First-principles data

Calculations on TbTiSi (space group P4/nmm) (elements: metals) with r²SCAN yield a lowest formation energy of an A_B + B_A antisite defect pair of 1.96 eV.
Calculations on MnAlB (space group Cmcm) (elements: metals) with r²SCAN yield a lowest formation energy of an A_B + B_A antisite defect pair of 1.32 eV.
Calculations on AcRu2Ge2 (space group I4/mmm) (elements: metals) with r²SCAN yield a lowest formation energy of an A_B + B_A antisite defect pair of 3.77 eV.
Calculations on Ba4HfBi4 (space group P-43n) (elements: metals) with r2SCAN+rVV10 (remark: another defect is cheaper) yield a lowest formation energy of an A_B + B_A antisite defect pair of 3.29 eV.